| compound | system | theory | remark | result |
|---|---|---|---|---|
| an isolated pair of neutral Mg and Sb atoms | lowest electronic state found, head-on collision, by centre-of-mass energy | scalar-relativistic CCSD(T) | not checked against measurements | distance of closest approach (at 1000 eV) 0.527 Å |
| nickel–rhodium neutral-atom pair in isolation | lowest-lying state found, central collision (b = 0), energy in the centre-of-mass frame | scalar-relativistic PBE0 | not checked against measurements | distance of closest approach (at 1000 eV) 0.605 Å; distance of closest approach (at 3000 eV) 0.4321 Å |